{"formula": "amorphous SiO2 with 4.1 OH per nm²", "case": "band of the antisymmetric deformation of CH3 bonded to N (the lower in wavenumber of 2 such; 2 modes per cell) at the reacting site after the step O-H* + O-Hf(NEtMe)3* → (O)2Hf(NEtMe)2* + HNEtMe (earlier: Hf(NEtMe)4 binds at O-H and loses NEtMe as HNEtMe), 1.5 nm² cell", "xc": "r2SCAN+rVV10", "remark": "not checked against measurements; one small patch, and a learned potential made the glass; the product may have lower forms", "infrared intensity (per cell, field normal to the surface) [km/mol]": 6.9}
{"formula": "clean Si(111)-2×2 with adatoms", "case": "band of the antisymmetric Ge-H stretch of GeH3 bonded to Si (2 modes per cell) at the reacting site after the step GeH4(g) → GeH3* + H* (at an adatom and the nearest rest atom (bare Si and bare Si)), 1.5 nm² cell", "xc": "r2SCAN+rVV10", "remark": "not checked against measurements; this method's intensities are noisy on Si and Ge, and weak ones by twofold or more; the product may have lower forms", "infrared intensity (per cell, field normal to the surface) [km/mol]": 1.0}
{"formula": "β-Si3N4(0001) covered with NH2 (6.0 nm⁻²) and NH (6.0 nm⁻²)", "case": "band of the C-H stretch of CH2 bonded to C and N (the higher in wavenumber of 2 such; 2 modes per cell) at the reacting site after the step N-H* + Hf(NEtMe)4 → N-Hf(NEtMe)3* + HNEtMe, 1.5 nm² cell", "xc": "DFT-PBEsol", "remark": "not checked against measurements; the product may have lower forms; rough, from few k-points", "infrared intensity (per cell, summed over both in-plane directions) [km/mol]": 40}